Simulation summary

Be2As2O7 [P-31m] by r2SCAN+rVV10 -> bulk elastic modulus 127 GPa
ThPrSbSe [R3m, #160] by r2SCAN+rVV10 -> bulk elastic modulus 82 GPa